First-principles data

Formula  Case  Method  Remark  Thermochemical threshold Eth(0 K) [eV]
gas-phase dissociative electron attachment e⁻ + SiMe(OSiH3) → Si(OSiH3)⁻ + CH3  -  B2GP-PLYP-D3(BJ)//ωB97X-D3(BJ)  not checked against measurements  2.39
the gas-phase dissociative electron attachment e⁻ + W(OMe)4 → W(OMe)3 + OCH3⁻  -  r²SCAN-D4//ωB97X-D3(BJ)  not checked against measurements  2.75
the gas-phase dissociative ionization e⁻ + Ir(OH)2 → Ir(OH)⁺ + OH + 2 e⁻  -  r²SCAN-D4//ωB97X-D3(BJ)  not checked against measurements; a ground state's spin is unsure  12.85
gas-phase EI fragmentation pathway InFBr2 + e⁻ → InFBr + Br⁺ + 2e⁻  -  ωB97M-V//ωB97X-D3(BJ)  not checked against measurements  14.79
gas-phase dissociative electron attachment e⁻ + ZnHEt → ZnH⁻ + C2H5  -  r²SCAN-D4//ωB97X-D3(BJ)  not checked against measurements  1.87
the gas-phase ion-pair formation e⁻ + Ni(C2H4) → Ni⁻ + C2H4⁺ + e⁻  -  r²SCAN-D4//ωB97X-D3(BJ)  not checked against measurements  10.74
gas-phase dissociative ionization e⁻ + AuMe(N2) → AuMe⁺ + N2 + 2 e⁻  -  CCSD(T)//ωB97X-D3(BJ)  not checked against measurements  10.04
gas-phase dissociative ionization e⁻ + Zn(NHMe)2 → Zn(NHMe) + NHMe⁺ (rearranged) + 2 e⁻  -  B2GP-PLYP-D3(BJ)//ωB97X-D3(BJ)  not checked against measurements  9.20
electron-induced dipolar dissociation of gaseous PdH2 into H⁻ and PdH⁺  -  ωB97M-V//ωB97X-D3(BJ)  not checked against measurements; a species has a lower, rearranged form  8.86
the gas-phase dissociative electron attachment e⁻ + YHCl2 → YCl2 + H⁻  -  PBE0-D3(BJ)//ωB97X-D3(BJ)  not checked against measurements  2.28
the gas-phase dissociative ionization e⁻ + InMe(acac) → In(acac) + CH3⁺ + 2 e⁻  acac: acetylacetonato  B2GP-PLYP-D3(BJ)//ωB97X-D3(BJ)  not checked against measurements  10.39
the gas-phase dissociative electron attachment e⁻ + BeO → Be + O⁻  -  CCSD(T)//ωB97X-D3(BJ)  not checked against measurements  3.04
gas-phase ion-pair formation e⁻ + tBuOH → tBu⁺ + OH⁻ + e⁻  parent molecule: tert-butanol  PBE0-D3(BJ)//ωB97X-D3(BJ)  not checked against measurements  8.99
the gas-phase ion-pair formation e⁻ + SiH2(NH2)2 → SiH(NH2)2⁺ + H⁻ + e⁻  -  PBE0-D3(BJ)//ωB97X-D3(BJ)  not checked against measurements  9.09
the gas-phase ion-pair formation e⁻ + MgCl → Mg⁺ + Cl⁻ + e⁻  -  ωB97M-V//ωB97X-D3(BJ)  not checked against measurements  7.17
gas-phase dissociative ionization e⁻ + MgHEt → MgEt + H⁺ + 2 e⁻  -  CCSD(T)//ωB97X-D3(BJ)  not checked against measurements  16.55
the gas-phase dissociative electron attachment e⁻ + GeCl2(PMe3) → GeCl(PMe3) + Cl⁻  -  r²SCAN-D4//ωB97X-D3(BJ)  not checked against measurements  0.38
gas-phase ion-pair formation e⁻ + InMe2(NMe3) → InMe(NMe3)⁺ + CH3⁻ + e⁻  -  r²SCAN-D4//ωB97X-D3(BJ)  not checked against measurements  7.62
gas-phase dissociative electron attachment e⁻ + Ta(NtBu)F → Ta(NtBu)⁻ + F  -  B2GP-PLYP-D3(BJ)//ωB97X-D3(BJ)  not checked against measurements; spin-contaminated  5.84
dissociative attachment of a free electron to SOBr (gas phase, products SO⁻ and Br)  -  ωB97M-V//ωB97X-D3(BJ)  not checked against measurements  0.61
gas-phase dissociative ionization e⁻ + MgMe(OH) → Mg(OH)⁺ + CH3 + 2 e⁻  -  r²SCAN-D4//ωB97X-D3(BJ)  not checked against measurements  9.93
gas-phase dissociative electron attachment e⁻ + WO(OMe)2 → W(OMe)2 + O⁻  -  r²SCAN-D4//ωB97X-D3(BJ)  not checked against measurements; a ground state's spin is unsure  6.33
dissociative electron capture by gaseous IrCl(OH) to give Ir(OH) + Cl⁻  -  CCSD(T)//ωB97X-D3(BJ)  not checked against measurements  0.44
the gas-phase dissociative ionization e⁻ + SnOCl → SnCl + O⁺ + 2 e⁻  -  B2GP-PLYP-D3(BJ)//ωB97X-D3(BJ)  not checked against measurements  16.94
gas-phase dissociative electron attachment e⁻ + MoF5(NHMe) → MoF5⁻ + NHMe  -  B2GP-PLYP-D3(BJ)//ωB97X-D3(BJ)  not checked against measurements  -0.83
ionizing electron–RuBr2(CO)3 collision producing RuBr2(CO)2 + CO⁺ + 2e in the gas phase  -  r²SCAN-D4//ωB97X-D3(BJ)  not checked against measurements  15.27
gas-phase ion-pair formation e⁻ + AlHEt2 → AlEt2⁺ + H⁻ + e⁻  -  CCSD(T)//ωB97X-D3(BJ)  not checked against measurements  8.96
electron-induced dipolar dissociation (DD) of an isolated CaS molecule into Ca⁺ and S⁻  -  r²SCAN-D4//ωB97X-D3(BJ)  not checked against measurements  7.64
the gas-phase dissociative ionization e⁻ + MgEt(OH) → Mg(OH) + C2H5⁺ + 2 e⁻  -  CCSD(T)//ωB97X-D3(BJ)  not checked against measurements  10.54
dissociative attachment of a free electron to GeOBr (gas phase, products GeBr⁻ and O)  -  CCSD(T)//ωB97X-D3(BJ)  not checked against measurements  2.72
gas-phase EI fragmentation pathway GeF3Br + e⁻ → GeF3 + Br⁺ + 2e⁻  -  CCSD(T)//ωB97X-D3(BJ)  not checked against measurements  15.14
dissociative attachment of an electron to an isolated TaF5(thf) molecule to give atomic fluorine and a TaF4(thf)⁻ anion made up of loosely bound fragments  thf: tetrahydrofuran  r²SCAN-D4//ωB97X-D3(BJ)  not checked against measurements  5.39